Computed values

We ran HSE06 ΔSCF on r2SCAN+rVV10 geometries on an F atom (in C4F4; bonded to C; F-C 1.34 Å; one of 2 alike) of reacted hexafluorobutadiene (split into C4F4 (on Hf and O) and 2 × F (on Hf)) on clean (001)-oriented monoclinic HfO$_2$ surface (surface coverage 0.95 nm⁻²) (remark: not checked against measurements; the surface is metastable, as it has a lower form; other products may be lower) and found that its core-level F 1s binding-energy shift (relative to F bonded to C in gaseous C4F6, a weighted mean over 6 such atoms) is -1.58 eV.
When an F atom (bonded to C; one of 3 alike) of intact adsorbed CF3COOH on clean ($\bar{1}$11)-oriented monoclinic ZrO$_2$ surface (surface coverage 0.75 nm⁻²) is calculated with PBEsol ΔSCF on r2SCAN+rVV10 geometries (remark: not checked against measurements; at best metastable, as a reacted form is lower; a bond of the surface opens), the core-level F 1s binding-energy shift (relative to F bonded to C in gaseous CF3COOH) is -1.79 eV.